HSE06 run on amorphous oxide with a metal composition of In:Ga:Zn = 1:2:1, O vacancy (charge +1; the missing O was bonded to 1 In, 1 Ga and 1 Zn; nearest metals Ga at 1.9 Å, Zn at 2.3 Å, In at 2.5 Å, Ga at 3.2 Å and Zn at 3.2 Å) (remark: not checked against measurements; a learned potential made the glass) finished: excess energy over the mean of the next higher and next lower charge states (positive means never the ground state) = 0.58 eV
PBEsol + Landauer transport run on rocksalt-ZrN(001)/fcc-Ir(111) interface, listed from the bottom up, matched at 3:5 surface cells, strained by up to 1.3%, each crystal's close-packed rows turned from the last one's by 14° (remark: the same calculation in r2SCAN missed its lab check on sharp joins of pure metals; an idealized interface) finished: ASR (area-specific resistance) = 8.08 fΩ m², average reflection probability for electrons incident from the lower ZrN = 89.1 %, mean probability of electron backscattering into the upper Ir for incidence from that side = 94.1 %, G/A (Landauer) = 0.1134 ×10¹⁵ S/m²
HSE06 on r2SCAN+rVV10 geometries run on polar orthorhombic Pca2₁ ZrO₂ with an O vacancy at the 180° domain wall on (100), with the tetragonal pattern reversed and the polar layers in register, charge +2, defect at (0.25, 0.25, 0.25) of the non-polar parent's cell, 4-fold O site, one defect per 51 Å² of wall (remark: not checked against measurements; the wall slides freely from some places; uncorrected for its images' field, which can attract the wall) finished: E_b to the domain wall (positive if attractive) = 0.398 eV
ωB97M-V//r2SCAN+rVV10 run on non-crystalline Ta₂O₅ with 4.7 surface OH groups per square nanometer, reaction [C4H9S]* + Ru(tmm)(CO)3 → [C4H9S]Ru(tmm)(CO)2* + CO (Ru(tmm)(CO)3 = tricarbonyl(trimethylenemethane)ruthenium) at a full inhibitor layer of butanethiol (bound by BuSH + OH* → C4H9S* + H2O; 3.1 per nm²), less one molecule per cell,, 1.27 nm² cell (remark: not checked against measurements; an unconfirmed saddle; one patch of a glass that a learned potential made; the slab has a lower form) finished: apparent activation energy relative to the separated reactants = 1.01 eV, reaction barrier from the adsorbed state = 2.07 eV